When YTaGe2 (space group Pmc2_1) is calculated with DFT (PBEsol), the E_f is -0.48 eV atom⁻¹.

When PbSnSeTe (space group P4/mmm) is calculated with DFT (LDA), the E_f is -0.35 eV atom⁻¹.

When YHfC4 (space group Pmmm) is calculated with SevenNet-0 (machine-learned potential), the E_f is 0.14 eV atom⁻¹.

We ran DFT (PBEsol) on SrS2 (strontium disulfide) (space group I4/mmm) and found that its E_f is -1.34 eV atom⁻¹.

When NbMoSe2S2 (space group P3m1) ((2+2) SL) is calculated with DFT (r2SCAN) (remark: doubtful: it includes the strain energy of another functional's geometry), the E_f is -0.96 eV atom⁻¹.

We ran DFT (LDA) on KSnSb (space group P6_3mc) and found that its E_f is -0.35 eV atom⁻¹.

When TiNbTa2Si8 (space group C222) ((2+2) SL) is calculated with DFT (r2SCAN), the E_f is -0.48 eV atom⁻¹.

We ran DFT (LDA) on a sheet of WS2 and found that its E_f is -1.01 eV atom⁻¹.

When NbSb2 (space group C2/m) is calculated with WC, the E_f is -0.27 eV atom⁻¹.

We ran SevenNet-0 (machine-learned potential) on Li2TaNbO6 (space group R3) and found that its E_f is -2.63 eV atom⁻¹.

When Fe2CoAg (space group Pmmm) is calculated with PET-OMat-S (machine-learned potential), the E_f is 0.23 eV atom⁻¹.

We ran PET-OMAD-S (machine-learned potential) on CaLaBi (space group Cmm2) ((2+2) SL) and found that its E_f is -0.74 eV atom⁻¹.

We ran DFT (PBE) on HfTiZr2N4 (space group P-6m2) ((2+2) SL) and found that its E_f is -1.65 eV atom⁻¹.

We ran PBE+D3(BJ) on a sheet of InGaSe2 and found that its E_f is -0.42 eV atom⁻¹.

We ran DFT (PBEsol) on Cd2Zn2Se2TeS (space group P3m1) ((1+1) SL) and found that its E_f is -0.54 eV atom⁻¹.

When IrPt2Cu3 (space group P3m1) is calculated with AM05 (remark: doubtful: it includes the strain energy of another functional's geometry), the E_f is 0.04 eV atom⁻¹.